Relaxed structures from a DFT study of the etch step (*O)SiF3 + F2(g) → *OF + SiF4(g) (F2 breaking the last Si-O back bond; once the site has reacted with 1 HF) on α-quartz SiO2(0001) with 9.7 geminal silanols per nm²

They can include metastable forms, forms that only their symmetry keeps from distorting, and reference structures, such as a clean host or a free molecule. Many lattices were held, and may come from another functional. Learned potentials proposed many of the starting structures, and made any amorphous part.

A slab (5 F, 27 H, 82 O and 35 Si atoms), relaxed in r2SCAN+rVV10 with the first 56 atoms held:
149
Lattice="12.8783 0 0 -6.4392 11.153 0 0 0 25" pbc="T T F"
O 4.898 0.035 6
H 0.004 0.703 6.009
O 0.299 1.628 6
H 8.283 2.296 6.009
O 8.578 3.221 6
H 3.683 3.89 6.009
O 3.978 4.815 6
H -0.916 5.483 6.009
O -0.621 6.408 6
H 7.363 7.076 6.009
O 7.658 8.001 6
H 2.764 8.669 6.009
O 3.058 9.595 6
H -1.836 10.263 6.009
H 6.634 0.006 6.192
H 2.035 1.599 6.192
H 10.314 3.192 6.192
H 5.714 4.786 6.192
H 1.115 6.379 6.192
H -3.484 7.972 6.192
H 4.794 9.565 6.192
O 7.541 0.274 6.441
O 2.942 1.867 6.441
O -1.658 3.46 6.441
O 6.621 5.053 6.441
O 2.022 6.647 6.441
O -2.578 8.24 6.441
O 5.701 9.833 6.441
Si 4.106 0.968 7.098
Si -0.493 2.562 7.098
Si 7.786 4.155 7.098
Si 3.187 5.748 7.098
Si -1.413 7.341 7.098
Si 6.866 8.935 7.098
Si 2.267 10.528 7.098
O 9.677 0.513 7.697
O 5.077 2.107 7.697
O 0.478 3.7 7.697
O 8.757 5.293 7.697
O 4.157 6.887 7.697
O -0.442 8.48 7.697
O -5.042 10.073 7.697
O -0.869 1.538 8.291
O 7.41 3.131 8.291
O 2.81 4.724 8.291
O -1.789 6.317 8.291
O 6.49 7.911 8.291
O 1.891 9.504 8.291
O -2.709 11.097 8.291
Si 10.744 0.739 8.89
Si 6.144 2.333 8.89
Si 1.545 3.926 8.89
Si -3.054 5.519 8.89
Si 5.225 7.113 8.89
Si 0.625 8.706 8.89
Si -3.974 10.299 8.89
O 6.629 0.91 9.477
O 2.052 2.524 9.513
O 10.301 4.106 9.497
O 5.703 5.693 9.478
O 1.088 7.29 9.505
O -3.485 8.886 9.479
O 4.797 10.468 9.459
O 10.049 1.568 10.085
O 5.48 3.162 10.104
O 0.855 4.764 10.09
O 9.14 6.385 10.095
O 4.503 7.932 10.074
O -0.066 9.537 10.089
O -4.653 11.138 10.089
Si 4.445 9.433 10.649
Si 1.744 1.472 10.704
Si 9.997 3.06 10.693
Si 5.433 4.662 10.693
Si 0.833 6.251 10.717
Si -3.736 7.882 10.72
Si -0.127 11.032 10.68
O 2.965 9.7 11.232
O 4.836 0.1 11.294
O 0.261 1.694 11.305
O 8.533 3.282 11.329
O 3.972 4.839 11.355
O -0.588 6.455 11.454
O 7.745 8.222 11.465
O -1.762 3.267 11.842
O 6.568 4.929 11.812
O 1.989 6.469 11.827
O -2.556 8.105 11.798
O 5.52 9.621 11.827
O 7.395 0.096 11.862
O 2.83 1.651 11.9
Si 2.315 10.584 12.419
Si 4.15 0.938 12.489
Si -0.448 2.58 12.457
Si 7.86 4.221 12.467
Si 3.274 5.759 12.486
Si -1.326 7.393 12.55
Si 6.861 9.062 12.524
O 9.791 0.56 12.913
O 0.614 3.673 12.978
O 8.956 5.28 12.983
O 4.338 6.839 13.011
O 5.201 2.013 13.068
O -0.295 8.499 13.126
O -5.209 10.394 13.053
H -5.83 11.056 13.4
O -0.819 1.62 13.713
O 7.393 3.352 13.741
O 2.001 9.656 13.704
O -2.643 11.1 13.722
O 2.821 4.875 13.767
O -1.834 6.573 13.839
O 6.466 8.15 13.788
Si 10.741 0.795 14.214
Si 6.192 2.425 14.287
Si 1.537 4.03 14.257
Si -2.991 5.53 14.301
Si 5.265 7.202 14.296
Si 0.776 8.797 14.306
F -3.759 8.776 14.418
O -2.072 4.269 14.78
Si -3.486 10.276 14.785
O 4.956 10.632 14.843
O 7.007 1.222 14.992
O 2.233 2.74 14.975
O 6.046 5.954 14.962
O 1.485 7.496 14.954
H 10.389 3.446 15.111
H 1.041 6.641 15.147
H 4.531 9.791 15.103
H 6.686 0.318 15.204
H -0.335 4.749 15.208
H 5.642 5.093 15.187
H 8.939 1.601 15.265
O 9.906 1.738 15.256
H 4.349 3.136 15.346
O 5.299 3.332 15.319
O 0.629 4.931 15.27
H 3.369 7.803 15.314
O 4.318 8.032 15.339
H 1.689 2.049 15.37
H 8.019 6.157 15.359
O 0.099 9.775 15.427
O 8.969 6.039 15.519
F -4.67 11.068 15.469
H -0.782 9.595 15.784
F -2.499 10.088 16.033
F 3.834 1.554 17.262
F 5.139 1.11 17.514

A slab (5 F, 27 H, 82 O and 35 Si atoms), relaxed in r2SCAN+rVV10 with the first 56 atoms held:
149
Lattice="12.8783 0 0 -6.4392 11.153 0 0 0 25" pbc="T T F"
O 4.898 0.035 6
H 0.004 0.703 6.009
O 0.299 1.628 6
H 8.283 2.296 6.009
O 8.578 3.221 6
H 3.683 3.89 6.009
O 3.978 4.815 6
H -0.916 5.483 6.009
O -0.621 6.408 6
H 7.363 7.076 6.009
O 7.658 8.001 6
H 2.764 8.669 6.009
O 3.058 9.595 6
H -1.836 10.263 6.009
H 6.634 0.006 6.192
H 2.035 1.599 6.192
H 10.314 3.192 6.192
H 5.714 4.786 6.192
H 1.115 6.379 6.192
H -3.484 7.972 6.192
H 4.794 9.565 6.192
O 7.541 0.274 6.441
O 2.942 1.867 6.441
O -1.658 3.46 6.441
O 6.621 5.053 6.441
O 2.022 6.647 6.441
O -2.578 8.24 6.441
O 5.701 9.833 6.441
Si 4.106 0.968 7.098
Si -0.493 2.562 7.098
Si 7.786 4.155 7.098
Si 3.187 5.748 7.098
Si -1.413 7.341 7.098
Si 6.866 8.935 7.098
Si 2.267 10.528 7.098
O 9.677 0.513 7.697
O 5.077 2.107 7.697
O 0.478 3.7 7.697
O 8.757 5.293 7.697
O 4.157 6.887 7.697
O -0.442 8.48 7.697
O -5.042 10.073 7.697
O -0.869 1.538 8.291
O 7.41 3.131 8.291
O 2.81 4.724 8.291
O -1.789 6.317 8.291
O 6.49 7.911 8.291
O 1.891 9.504 8.291
O -2.709 11.097 8.291
Si 10.744 0.739 8.89
Si 6.144 2.333 8.89
Si 1.545 3.926 8.89
Si -3.054 5.519 8.89
Si 5.225 7.113 8.89
Si 0.625 8.706 8.89
Si -3.974 10.299 8.89
O 6.629 0.911 9.478
O 2.05 2.522 9.512
O 10.3 4.107 9.501
O 5.705 5.693 9.478
O 1.085 7.289 9.503
O -3.483 8.887 9.479
O 4.799 10.469 9.461
O 10.049 1.569 10.086
O 5.479 3.162 10.103
O 0.856 4.764 10.092
O 9.139 6.385 10.093
O 4.502 7.932 10.073
O -0.066 9.537 10.089
O -4.654 11.138 10.088
Si 4.446 9.432 10.649
Si 1.742 1.471 10.703
Si 9.999 3.06 10.697
Si 5.434 4.662 10.692
Si 0.833 6.251 10.718
Si -3.739 7.881 10.719
Si -0.125 11.033 10.681
O 2.963 9.699 11.227
O 4.84 0.103 11.298
O 0.261 1.692 11.306
O 8.536 3.278 11.34
O 3.973 4.842 11.353
O -0.587 6.456 11.458
O 7.739 8.218 11.457
O -1.759 3.265 11.846
O 6.57 4.929 11.811
O 1.992 6.476 11.824
O -2.563 8.102 11.801
O 5.514 9.616 11.835
O 7.399 0.097 11.862
O 2.831 1.656 11.896
Si 2.316 10.58 12.418
Si 4.16 0.96 12.483
Si -0.446 2.575 12.462
Si 7.86 4.223 12.471
Si 3.278 5.767 12.481
Si 6.864 9.064 12.522
Si -1.329 7.395 12.55
O 9.797 0.549 12.917
O 5.21 2.048 13.039
O 0.62 3.665 12.983
O 8.958 5.285 12.982
O 4.346 6.844 13.004
O -5.199 10.392 13.034
O -0.299 8.503 13.124
H -5.809 11.054 13.398
O -0.819 1.616 13.717
O 2.002 9.647 13.698
O -2.614 11.146 13.741
O 7.391 3.368 13.754
O 2.822 4.887 13.764
O -1.834 6.577 13.844
O 6.477 8.152 13.791
Si 10.74 0.796 14.221
Si 6.186 2.434 14.28
Si 1.546 4.032 14.257
Si -2.993 5.536 14.302
Si 5.27 7.208 14.292
Si 0.778 8.789 14.301
F -3.674 8.832 14.473
O -2.077 4.276 14.787
Si -3.432 10.337 14.832
O 1.48 7.482 14.944
O 4.945 10.639 14.876
O 6.998 1.219 14.969
O 2.262 2.755 14.976
O 6.042 5.953 14.959
H 10.383 3.448 15.107
H 1.037 6.627 15.137
H 4.523 9.788 15.105
H 6.673 0.322 15.195
O 9.901 1.752 15.248
H -0.334 4.741 15.205
H 5.63 5.098 15.191
H 8.935 1.613 15.257
H 4.323 3.14 15.307
O 5.279 3.311 15.326
O 0.63 4.923 15.273
H 8.006 6.151 15.345
H 3.364 7.798 15.298
O 4.311 8.033 15.329
H 1.733 2.075 15.408
O 0.114 9.768 15.429
O 8.958 6.05 15.515
F -4.658 11.115 15.453
H -0.734 9.563 15.842
F -2.467 10.224 16.099
F 7.72 8.125 16.783
F 6.689 9.079 16.876

A slab (5 F, 27 H, 82 O and 35 Si atoms), relaxed in r2SCAN+rVV10 with the first 56 atoms held:
149
Lattice="12.8783 0 0 -6.4392 11.153 0 0 0 25" pbc="T T F"
O 4.898 0.035 6
H 0.004 0.703 6.009
O 0.299 1.628 6
H 8.283 2.296 6.009
O 8.578 3.221 6
H 3.683 3.89 6.009
O 3.978 4.815 6
H -0.916 5.483 6.009
O -0.621 6.408 6
H 7.363 7.076 6.009
O 7.658 8.001 6
H 2.764 8.669 6.009
O 3.058 9.595 6
H -1.836 10.263 6.009
H 6.634 0.006 6.192
H 2.035 1.599 6.192
H 10.314 3.192 6.192
H 5.714 4.786 6.192
H 1.115 6.379 6.192
H -3.484 7.972 6.192
H 4.794 9.565 6.192
O 7.541 0.274 6.441
O 2.942 1.867 6.441
O -1.658 3.46 6.441
O 6.621 5.053 6.441
O 2.022 6.647 6.441
O -2.578 8.24 6.441
O 5.701 9.833 6.441
Si 4.106 0.968 7.098
Si -0.493 2.562 7.098
Si 7.786 4.155 7.098
Si 3.187 5.748 7.098
Si -1.413 7.341 7.098
Si 6.866 8.935 7.098
Si 2.267 10.528 7.098
O 9.677 0.513 7.697
O 5.077 2.107 7.697
O 0.478 3.7 7.697
O 8.757 5.293 7.697
O 4.157 6.887 7.697
O -0.442 8.48 7.697
O -5.042 10.073 7.697
O -0.869 1.538 8.291
O 7.41 3.131 8.291
O 2.81 4.724 8.291
O -1.789 6.317 8.291
O 6.49 7.911 8.291
O 1.891 9.504 8.291
O -2.709 11.097 8.291
Si 10.744 0.739 8.89
Si 6.144 2.333 8.89
Si 1.545 3.926 8.89
Si -3.054 5.519 8.89
Si 5.225 7.113 8.89
Si 0.625 8.706 8.89
Si -3.974 10.299 8.89
O 6.587 0.907 9.505
O 2.024 2.507 9.5
O 10.291 4.098 9.485
O 5.703 5.697 9.485
O 1.074 7.281 9.494
O -3.464 8.894 9.475
O 4.806 10.473 9.47
O 10.073 1.56 10.099
O 5.481 3.172 10.101
O 0.901 4.759 10.11
O 9.157 6.379 10.103
O 4.562 7.953 10.103
O -0.079 9.52 10.085
O -4.695 11.126 10.08
Si 1.651 1.47 10.681
Si 9.982 3.059 10.686
Si 5.447 4.67 10.704
Si 0.874 6.25 10.723
Si -3.659 7.879 10.712
Si 4.521 9.456 10.692
Si -0.175 11.008 10.689
O 4.769 0.026 11.278
O 0.17 1.71 11.272
O 8.493 3.22 11.261
O 3.058 9.699 11.327
O 3.997 4.848 11.39
O -0.524 6.364 11.504
O 7.845 8.203 11.505
O -2.428 8.067 11.725
O 6.602 4.912 11.814
O 2.059 6.546 11.783
O 5.669 9.682 11.818
O 7.356 0.021 11.864
O 2.735 1.612 11.892
O -1.807 3.313 11.855
Si 3.771 0.51 12.447
Si -0.501 2.587 12.463
Si 7.639 3.855 12.476
Si 3.304 5.811 12.489
Si 6.987 9.09 12.529
Si 2.267 10.532 12.467
Si -1.376 7.209 12.584
O -3.555 10.288 12.89
O 9.66 0.545 13.032
O 0.603 3.641 12.981
O 4.392 6.881 13.007
O -5.013 10.475 13.022
O 6.762 2.696 13.165
O -0.398 8.195 13.409
O 8.648 4.554 13.501
O -2.162 6.253 13.595
O 4.663 1.056 13.666
O -0.933 1.677 13.721
O 1.874 9.551 13.686
O 2.767 4.965 13.758
O 6.548 8.218 13.811
Si 1.524 4.052 14.248
Si 10.698 0.793 14.262
Si 5.821 2.025 14.293
Si 5.337 7.237 14.281
Si 9.731 5.298 14.449
Si 0.76 8.663 14.433
H -5.161 11.051 14.504
O 4.965 10.626 14.823
O 6.078 5.939 14.912
O 2.265 2.822 14.994
H 5.624 5.084 15.047
O 5.066 3.242 15.076
O -2.092 4.253 15.127
O 1.563 7.45 15.141
H 4.563 9.795 15.14
O 6.844 1.181 15.227
H 1.841 1.97 15.204
H 4.104 3.109 15.191
O 0.605 4.964 15.246
H -0.35 4.729 15.293
H 1.148 6.563 15.261
F 1.419 0.313 15.363
H 8.921 1.552 15.409
O 9.885 1.684 15.374
H 10.448 3.373 15.396
H 7.946 6.138 15.444
H 3.466 7.772 15.385
O 4.405 8.04 15.356
F -3.614 9.079 15.35
H 6.628 0.257 15.466
O 8.911 6.13 15.561
O 0.096 9.653 15.562
H -0.311 9.24 16.333
F 3.934 0 16.435
Si -3.161 9.754 16.677
F -2.021 8.854 17.299
F -4.324 9.85 17.705
